Computed values

[binary-encounter-Bethe (BEB) theory on G0W0 levels//ωB97X-D3(BJ)] gaseous HF, name: hydrogen fluoride (remark: not checked against measurements): total electron-impact ionization cross section at 500 eV = 1.07 Å², total electron-impact ionization cross section at 1000 eV = 0.684 Å²